PBEsol gives Zr solute substituting for Au at the edge dislocation with Burgers vector 1/2⟨110⟩ in gold [Fm-3m] (b = 1/2⟨110⟩, line direction ⟨112⟩, slip plane (111), defect spacing of 10.0 Å along the line) a nearest-neighbor distance of Zr in the bulk of 2.88 angstrom and a Lowdin charge of Zr, bulk of -0.10 e.